Within r2SCAN+rVV10, BaNpS₃ in Pnma, no. 62 is found to have a VB effective density of states at 300 K of 7.3e+19 per cm³, an energy offset ΔE to the next same-spin valence band of 0.00 eV and an energy offset to the valence-band maximum of the other spin channel of 0.83 eV.

YCrF7 in P21/c was studied in r2SCAN+U, where its VB effective density of states at 300 K equals 8.6e+20 per cm³, its energy offset ΔE to the next same-spin valence band equals 0.00 eV and its energy offset to the valence-band maximum of the other spin channel equals 1.25 eV.